Simulation summary

Q: What does PBE+U give for AgCrMo2O8 (space group C2/c, no. 15)?
A: The atomic volume is 11.9 A^3/atom.

Q: What does SevenNet-0 (machine-learned potential) give for FeSi-type RuSi (space group P213) (+2.4% biaxial strain in the (001) plane)?
A: The atomic volume is 13.1 A^3/atom.

Task: estimate the PET-OMat-S (machine-learned potential) result for FeW (space group Cmmm, no. 65).
Answer: atomic volume 13.9 A^3/atom

Q: What does PBEsol give for Al3Co3TaTi (space group R-3m, no. 166)?
A: The atomic volume is 13.2 A^3/atom.